Computed values

ordered Cd0.5Zn0.5S0.875Se0.125 (P3m1), at the lattice parameters of Mg4Zn4S7Se | HSE06 | computed E_g^dir 1.935 eV
In3BP4 (Amm2) | r²SCAN | computed E_g^dir 0.325 eV
Zn2CdBeS4 (Cm) | DD-RSH-CAM | computed E_g^dir 3.808 eV
ordered Cd0.75Zn0.25S0.25Te0.75 (R3m) | HSEsol | computed E_g^dir 1.021 eV